Simulation summary

## H<sub>2</sub>O on the rutile TiO<sub>2</sub> (110) surface, bare, intact molecule, surface coverage 0.87 nm^-2
r2SCAN+rVV10 results
shortest bond from adsorbate O to surface Ti: 2.19 Å
shortest H-bond length, O-H···O, measured from the adsorbate's H to the acceptor O: 1.88 Å
largest change in O-H bond length on adsorption: 0.025 Å

## O3 adsorbed on bare C54-TiSi2(001), coverage 0.64 per nm², reacted: split into 3 × O (on Si and Ti), 2 O-O bonds opened
rev-vdW-DF2 results
remark: may include a relaxation of the slab itself; the thin slab distorts; the surface is metastable, as it has a lower form
shortest bond from adsorbate O to surface Ti: 1.87 Å

## iPrOH adsorbed on bare Ti(0001), intact molecule, surface coverage 0.84 nm^-2
r2SCAN+rVV10 results
remark: the slab's magnetism is unchecked; the slab's magnetism is probably much exaggerated; at best metastable, as a reacted form is lower in r2SCAN+rVV10
shortest bond from adsorbate O to surface Ti: 2.29 Å
largest change in C-O bond length on adsorption: 0.061 Å
largest change in O-H bond length on adsorption: 0.016 Å
largest adsorption-induced change in C-C bond length: -0.012 Å

## SOCl<sub>2</sub> on NH-covered TiN(111) (θ = 1 ML NH, next-layer N sites), intact molecule, surface coverage 1.08 nm^-2
vdW-DF2 results
remark: an idealized termination; at best metastable, as a reacted form is lower in r2SCAN+rVV10; a bond of the surface opens
shortest bond from adsorbate O to surface Ti: 1.90 Å